Q: What does r2SCAN+rVV10 give for a single Mo adatom on S-covered Cu(100) (θ_S = 0.25 ML) (remark: this method missed its lab check on metal adatoms; functionals disagree on its spin; the added element's arrangement is assumed; one such structure, met by chance)?
A: The adsorption energy from the free atom, once it has entered or rearranged the surface is -3.548 eV.